When atomic nitrogen adsorbed on the (110) surface of NiAl (space group Pm-3m) (unreconstructed vicinal (5 4 -1) surface, step along [1-11], 10.5 Å terraces, one N per 9.9 Å of step, N at mid-terrace bonded to 2 terrace Al and 2 terrace Ni) is calculated with RPBE on rescaled PBEsol geometries (remark: not checked against measurements), the ΔE vs. lowest-energy terrace site is 0.04 eV.